Computed values

crystal  case  theory  remark  adsorption energy with surface reaction, referenced to the gas-phase molecule (exothermic negative) [eV]
Ta(NtBu)(NEt2)3 adsorbed on Ge(100)-(2×1), with one OH and one H on each dimer, and every OH on the same side of the row  coverage 0.39 per nm², reacted: TaC16H40N4 (with H from the surface, on O)  ωB97M-V//r2SCAN+rVV10  not checked against measurements; other products may be lower  -1.98
atomic N adsorbed on AlN(10-10), with one NH2 on each top Al and one H on each top N  coverage 1.08 per nm², reacted: N2H2 (with NH2 from the surface, on Al)  r2SCAN+rVV10  not checked against measurements; other products may be lower  -2.45
B$_{2}$H$_{6}$ on a GaN(0001) slab with OH on three out of four top Ga atoms and H$_{2}$O on the others  coverage 0.95 per nm², reacted: split into B2OH6 (with OH from the surface, unbound) and H (on Ga), 1 B-H bond opened  HSE06-D3//r2SCAN+rVV10  not checked against measurements; the slab has an unscreened polarization field; the surface is metastable, as it has a lower form; other products may be lower  -0.89
MeOH adsorbed on bare monoclinic ZrO2(001)  coverage 0.93 per nm², reacted: split into CH3O (on Zr) and H (on O), 1 O-H bond opened  ωB97M-V//r2SCAN+rVV10  the surface is metastable, as it has a lower form; other products may be lower  -2.53
XeF$_{2}$-adsorbed hydroxylated m-HfO$_{2}$ (001) surface, 7.6 bridging OH groups/nm²  coverage 0.95 per nm², reacted: split into Xe (unbound) and 2 × F (on Hf), 2 Xe-F bonds opened  r2SCAN+rVV10  not checked against measurements; other products may be lower  -1.86
Sn(NMe2)4 adsorbed on bare rutile TiO2(110)  coverage 0.87 per nm², reacted: split into SnC6H18N3 (on O and Ti) and C2H6N (on Ti), 1 Sn-N bond opened  ωB97M-V//r2SCAN+rVV10  not checked against measurements; depends on the slab's thickness; other products may be lower  -3.39
OH adsorbed on GaAs(100)-(2×2), ending in As dimers with one H each  coverage 0.78 per nm², reacted: OH2 (with H from the surface, unbound)  ωB97M-V//r2SCAN+rVV10  not checked against measurements; other products may be lower  -2.47
Si$_{2}$H$_{6}$ on bare La$_{2}$O$_{3}$(0001) in its hexagonal polymorph  coverage 0.83 per nm², reacted: split into SiH3 (on O) and SiH3 (on La), 1 Si-Si bond opened  r2SCAN+rVV10  not checked against measurements; other products may be lower  -1.00
Cu(100) with adsorbed NF$_{3}$ and no other surface species or termination layer  coverage 0.99 per nm², reacted: split into NF (on Cu) and 2 × F (on Cu), 2 F-N bonds opened  r2SCAN+rVV10  this method missed its lab check; other products may be lower  -5.78
CoCp(CO)2 adsorbed on a free monolayer of MoS2, with one top S in 16 missing  coverage 0.72 per nm², reacted: split into CoC6H5O (unbound) and CO (on Mo), 1 Co-C bond opened and 1 Co-O bond formed  RPBE-D3//r2SCAN+rVV10  not checked against measurements; other products may be lower  -0.61
SiH2Cl2 adsorbed on hydroxylated tetragonal SrTiO3(001), SrO-ended, with 3.3 OH that bridge two Sr and 3.3 lattice OH per nm²  coverage 0.83 per nm², reacted: split into SiH2Cl (on O and Sr) and Cl (on Sr), 1 Si-Cl bond opened  HSE06-D3//r2SCAN+rVV10  not checked against measurements; the real surface's reconstruction is left out; the surface is metastable, as it has a lower form; other products may be lower  -2.87
SiHCl$_{3}$ on the unhydroxylated clean wz-ZnO(10$\bar{1}$0) surface  coverage 0.75 per nm², reacted: split into SiHCl2 (on O and Zn) and Cl (on Zn), 1 Si-Cl bond opened  rev-vdW-DF2//r2SCAN+rVV10  not checked against measurements; other products may be lower  -2.44
hexafluoroacetylacetone (enol) adsorbed on bare MgO(100)  coverage 0.71 per nm², reacted: split into C5HO2F6 (on Mg) and H (on O), 1 O-H bond opened  RPBE-D3//r2SCAN+rVV10  not checked against measurements; other products may be lower  -1.74
HNMe2 adsorbed on α-quartz SiO2(10-10) with 7.6 vicinal silanols per nm²  coverage 0.76 per nm², reacted: C2H8N (with H from the surface, unbound)  r2SCAN+rVV10  this method missed its lab check; other products may be lower  -1.03
Si2H6 adsorbed on fluorinated rutile SnO2(110), with 4.7 terminal F and 4.7 bridging F per nm²  coverage 0.78 per nm², reacted: split into SiH2F (with F from the surface, on F) and SiH4 (unbound), 1 Si-H and 1 Si-Si bonds opened and 1 Si-H bond formed  RPBE-D3//r2SCAN+rVV10  not checked against measurements; electrons probably enter the slab's conduction band, so it's sensitive to the cell and method; depends on the slab's thickness; other products may be lower  -2.45
SiF$_{4}$ on pristine cubic (bixbyite) In$_{2}$O$_{3}$(111)  coverage 0.56 per nm², reacted: split into SiF3 (on O) and F (on In), 1 Si-F bond opened  RPBE-D3//r2SCAN+rVV10  not checked against measurements; other products may be lower  -1.44